Computed values

With OFR2, we obtain for SrMg6Ag2 in P4/mmm a DOS within ~0.4 eV of EF of 0.424 states/eV per atom.